When layered hexagonal AlN co-doped with 8.33 cat% Mg and 8.33 cat% Zr, held flat (wz (0001) in-plane lattice, ε∥ = +2%, 1 SQS, Al40Mg4Zr4N48) is calculated with r2SCAN+rVV10, the N effective coordination number is 3.9 and the average first-shell bond length of N is 1.904 Å.